PBE gives indium substituting for germanium in monoclinic GeSi2N4 (space group Cc) (1 in every 4 substituted) a cell parameter a of 6.619 Å, a cell parameter along the b axis of 9.526 Å, a lattice parameter c of 5.769 Å, a mean distance between the dopant and its 4 nearest neighbours of 2.074 Å and a ΔV_atom/V_atom of 3.445 %.